First-principles data

At the transition-state theory on r²SCAN+rVV10 (no better than guessing on published processes) level, the initial uptake of trichloro(cyclopentadienyl)hafnium with no inhibitor on Si(100)-(2×1), with one H on each dimer atom versus amorphous SiO2 with 4.1 OH per nm² (precursor at 10 Pa) (remark: this method missed its lab check on sticking probabilities; first steps on ideal surfaces, not a film's selectivity; one patch of a glass that a learned potential made; the limits are for a further step that takes 1 s or no time; the slab has a lower form; this approach missed its lab check on selectivity; uptake on H-terminated Si may be too low; uptake on SiO2 may be too low) shows a lower limit of log10 of the uptake rate on H-terminated Si over that on SiO2 (150 °C) of -24.4, a lower limit of log10 of the uptake rate on H-terminated Si over that on SiO2 (250 °C) of -19.6, a lower limit of log10 of the uptake rate on H-terminated Si over that on SiO2 (350 °C) of -16.3, a upper limit of log10 of the uptake rate on H-terminated Si over that on SiO2 (150 °C) of -14.1, a upper limit of log10 of the uptake rate on H-terminated Si over that on SiO2 (250 °C) of -11.3 and a upper limit of log10 of the uptake rate on H-terminated Si over that on SiO2 (350 °C) of -9.3.